Simulation summary

formula & system & functional & remark & AR [fΩ m²] & average electron reflection coefficient [%] & ballistic Landauer conductance per unit area [×10¹⁵ S/m²] \\
\hline
the fcc Cu(111) / about 10 Å of melt-quenched W2C / fcc Cu(111) junction & the lowest in energy of 3 small samples, listed from the bottom up, close-packed rows parallel, the two leads twinned & PBEsol + Landauer transport & the same calculation in r2SCAN missed its lab check on sharp joins of pure metals; a learned potential made the glass & 2.24 & 71.4 & 0.3187 \\